First-principles data

With HSE06@PBE, we obtain for a sheet of Sn2S3Se (+1% biaxial strain in its plane) a calculated smallest direct gap of 1.957 eV.
Calculations on Ir11Ni [No. 187] (at 2 GPa) with PBE yield a volume of 14 Å³/atom.
With RPBE, we obtain for Ba3SrO4 [No. 221] ([110]–[001] shear strain: +2.25%) a calculated band gap of 2.5 eV.
Calculations on SrC2-II with RPBE yield a calculated band gap of 2.4 eV.